Compound & System & Method & Remark & Free-cell lattice strain along a [%] & Strain along the b axis on full cell relaxation [%] & Relaxed-cell strain normal to the ab plane [%] & Linear lattice strain per unit dopant concentration [Å³] & Calculated shift in band-gap energy when only the dopants' lattice strain is included [eV] \\
\hline
β-Ga$_2$O$_3$ (C2/m) with substitutional Bi_Ga at a concentration of 1.6×10²¹ cm⁻³ (4.17% of Ga sites) & periodic array of neutral dopants, site beside 6 O, at the undoped r2SCAN lattice, site symmetry m & r2SCAN meta-GGA & not checked against measurements & 0.849 & 1.197 & 0.602 & 5.57 & -0.210 \\